{"compound": "rhombohedral InLaTe2", "space_group": "R3m, #160", "system": "under uniaxial strain of -1% in the [11-20] direction", "method": "r2SCAN", "lowest optical phonon frequency at Γ (imaginary shown as negative) [cm-1]": 42.04, "average ε∞": 9.536, "polarization-averaged long-wavelength refractive index": 3.088}